{"formula": "monoclinic InAl₃P₂As₂", "sg": "Pm, #6", "case": "biaxial ε∥ = +1.6%, (001) plane", "xc": "LDA", "hole mass (harmonic mean over directions) [m_e]": 0.183}
{"formula": "tetragonal NaBiZr₂O₆", "sg": "P4mm, #99", "xc": "revTPSS", "remark": "doubtful", "hole mass (harmonic mean over directions) [m_e]": 1.855}